- CoCp(CO)2 adsorbed on fluorinated rutile TiO2(110), with 5.2 terminal F and 5.2 bridging F per nm², 0.87 intact molecules per nm²: rev-vdW-DF2//r2SCAN+rVV10 (remark: not checked against measurements; the gap nearly closes, so it's sensitive to the cell and method; depends on the slab's thickness; the surface is metastable, as it has a lower form) adsorption energy (negative if bound) -0.76 eV
- Hf(NEtMe)4 adsorbed on α-cristobalite SiO2(101) with 4.9 F per nm², 0.61 intact molecules per nm²: r2SCAN+rVV10 (remark: not checked against measurements) adsorption energy (negative if bound) -0.92 eV
- CoCp2 adsorbed on bare Rh(111), coverage 1.01 per nm², intact: r2SCAN+rVV10 (remark: this method missed its lab check; partly dissociated, with a bond stretched by over 18%) adsorption energy (negative if bound) -3.39 eV
- SiH3N(CH3)2 on Ni/Si-terminated NiSi(111) with 8.6 preadsorbed CO per nm², 1.16 nm² surface supercell: optB88-vdW//rev-vdW-DF2 (remark: the same calculation in rev-vdW-DF2 missed its lab check on clean surfaces; the surface itself rearranges) adsorption energy E_ads (negative = bound) -0.64 eV
- Zr(NMe2)4 adsorbed on GaN(0001), with OH on three in four of the top Ga atoms and H2O on the rest, 0.95 intact molecules per nm²: rev-vdW-DF2//r2SCAN+rVV10 (remark: not checked against measurements; the slab has an unscreened polarization field; the surface is metastable, as it has a lower form; at best metastable, as a reacted form is lower in r2SCAN+rVV10) adsorption energy (negative if bound) -0.98 eV
- CH3CH2I adsorbed on F-precovered Ru(0001) with 11.8 F atoms per nm², 1.02 nm² surface supercell: r2SCAN+rVV10//rev-vdW-DF2 (remark: the same calculation in rev-vdW-DF2 missed its lab check on clean surfaces) adsorption energy E_ads (negative = bound) -1.43 eV, coverage-induced change in adsorption energy from the clean surface (positive if weaker) 0.21 eV
- PH3 adsorbed on 4H-SiC(000-1), with one H on each top C atom, coverage 1.02 per nm², intact: rev-vdW-DF2//r2SCAN+rVV10 (remark: not checked against measurements) adsorption energy (negative if bound) -0.16 eV
- AlH(CH3)2 on CH3-covered, Al-terminated Al3Ti(110) (CH3 coverage 8.6 nm⁻²), 1.4 nm² surface supercell: r2SCAN+rVV10//rev-vdW-DF2 (remark: the same calculation in rev-vdW-DF2 missed its lab check on clean surfaces; an adsorbed state may be short-lived; the layer has a lower arrangement that the search missed; the layer is metastable) adsorption energy E_ads (negative = bound) -0.57 eV
- Ta(CH3)3Cl2 adsorbed on Al-terminated Al3Ta(110) precovered with 7.2 Cl per nm², 1.4 nm² surface supercell: rev-vdW-DF2 (remark: this method missed its lab check on clean surfaces; the surface itself rearranges; the layer rearranges into a lower form than its reference; the layer has a lower arrangement that the search missed; may include a further rebuilding of the surface) adsorption energy E_ads (negative = bound) -0.78 eV, coverage-induced change in adsorption energy from the clean surface (positive if weaker) -0.22 eV
- CH3 on PF3-covered, Si-terminated NiSi2(111) (PF3 coverage 1.7 nm⁻²), 1.15 nm² surface supercell: rev-vdW-DF2 (remark: this method missed its lab check on clean surfaces; an adsorbed state may be short-lived) adsorption energy E_ads (negative = bound) -2.76 eV, coverage-induced change in adsorption energy from the clean surface (positive if weaker) -0.05 eV
- H2 adsorbed on Al-terminated θ-CuAl2(001) precovered with 7.5 I per nm², 1.46 nm² cell: r2SCAN+rVV10//rev-vdW-DF2 (remark: the same calculation in rev-vdW-DF2 missed its lab check on clean surfaces; the surface itself rearranges; may include a further rebuilding of the surface) adsorption energy E_ads (negative = bound) -0.05 eV, coverage-induced change in adsorption energy from the clean surface (positive if weaker) 0.00 eV
- CO on unpassivated TiC(100), 0.82 intact molecules per nm²: r2SCAN+rVV10 (remark: this method missed its lab check) adsorption energy (negative if bound) -1.66 eV
- CH3C(CH2)CH3 adsorbed on silicon-terminated Mo3Si(110) after deposition of 14.8 at./nm² of silicon, 1.35 nm² surface supercell: r2SCAN+rVV10//rev-vdW-DF2 (remark: the same calculation in rev-vdW-DF2 missed its lab check on clean surfaces; the surface itself rearranges; the layer rearranges into a higher form than its reference, and a lower one may exist; an adsorbed state may be short-lived; the layer has a lower arrangement that the search missed) adsorption energy E_ads (negative = bound) -1.65 eV
- RuF5 adsorbed on Al-terminated RuAl(100) precovered with 14.9 H per nm², 1.07 nm² surface supercell: optB88-vdW//rev-vdW-DF2 (remark: the same calculation in rev-vdW-DF2 missed its lab check on clean surfaces; the layer rearranges into a higher form than its reference, and a lower one may exist) adsorption energy E_ads (negative = bound) -9.30 eV
- HfCp(NMe2)3 adsorbed on bare β-Si3N4(0001), 0.67 intact molecules per nm²: HSE06-D3//r2SCAN+rVV10 (remark: not checked against measurements; partly dissociated, with a bond stretched by over 18%; the surface is metastable, as it has a lower form; at best metastable, as a reacted form is lower in r2SCAN+rVV10) adsorption energy (negative if bound) -6.39 eV
- hexafluorobutadiene adsorbed on a free monolayer of WS2, 0.72 intact molecules per nm²: ωB97M-V//r2SCAN+rVV10 (remark: not checked against measurements) adsorption energy (negative if bound) -0.47 eV
- ZrCl4 adsorption on GaAs(110) bearing Ga–OH and As–H terminations, one per top atom, 0.74 intact molecules per nm²: RPBE-D3//r2SCAN+rVV10 (remark: not checked against measurements; the surface is metastable, as it has a lower form; at best metastable, as a reacted form is lower in r2SCAN+rVV10) adsorption energy (negative if bound) -1.34 eV
- CO on fluorinated monoclinic ZrO2(001) with F_br at 7.5 nm⁻², 0.93 intact molecules per nm²: r2SCAN+rVV10 (remark: not checked against measurements) adsorption energy (negative if bound) -0.57 eV
- MoF6 adsorbed on fluorinated rutile SnO2(110) with 4.7 terminal and 4.7 bridging F per nm², 0.78 intact molecules per nm²: HSE06-D3//r2SCAN+rVV10 (remark: not checked against measurements; depends on the slab's thickness) adsorption energy (negative if bound) -0.39 eV
- TiCpCl3 adsorbed on Si-terminated C54-TiSi2(111) precovered with 13.9 H per nm², 1.36 nm² cell: RPBE//rev-vdW-DF2 (remark: the same calculation in rev-vdW-DF2 missed its lab check on clean surfaces; the surface itself rearranges; may include a further rebuilding of the surface) adsorption energy E_ads (negative = bound) 0.33 eV, coverage-induced change in adsorption energy from the clean surface (positive if weaker) -0.03 eV
- MoF6 on unpassivated, bare Al(111), 0.91 intact molecules per nm²: vdW-DF2 (remark: the same calculation in r2SCAN+rVV10 missed its lab check; at best metastable, as a reacted form is lower in r2SCAN+rVV10) adsorption energy (negative if bound) -3.71 eV
- Mo(acac)3 adsorbed on Mo(110) precovered with 6.8 NH per nm², 1.75 nm² cell, acac: acetylacetonate: RPBE//rev-vdW-DF2 (remark: the same calculation in rev-vdW-DF2 missed its lab check on clean surfaces) adsorption energy E_ads (negative = bound) 1.38 eV, coverage-induced change in adsorption energy from the clean surface (positive if weaker) 3.37 eV
- SiH4 adsorbed on Ni-terminated δ-Ni2Si(100) (axes b < a < c) precovered with 5.7 CO per nm², 1.05 nm² cell: RPBE//rev-vdW-DF2 (remark: the same calculation in rev-vdW-DF2 missed its lab check on clean surfaces; the layer rearranges into a higher form than its reference, and a lower one may exist; it may split as it lands) adsorption energy E_ads (negative = bound) -0.61 eV, coverage-induced change in adsorption energy from the clean surface (positive if weaker) 0.49 eV
- BCl3 on mixed terminal-Cl/bridging-OH chlorinated α-Al2O3(0001) at 5.1 and 5.1 per nm² respectively, 0.73 intact molecules per nm²: rev-vdW-DF2//r2SCAN+rVV10 (remark: not checked against measurements) adsorption energy (negative if bound) -0.20 eV